Calculated properties

| Formula | System | Theory | Remark | Force on the projectile [eV/Å] | Distance from the projectile to the nearest Ti atom [Å] | Depth of the projectile (below the host's highest atom, negative above it) [Å] |
|---|---|---|---|---|---|---|
| bare TiN(100) | one impact of a neutral 5 eV F atom, incident along the normal, aimed at a point 0.1 Å from the highest Ti atom, on a line that passes 0.10 Å from Ti 0.2 Å below the top and 0.10 Å from N 2.2 Å below the top, slab at 0 K, at the moment of the greatest force on the projectile | r2SCAN molecular dynamics | one trajectory, not a mean | 50.7 | 1.28 | -1.18 |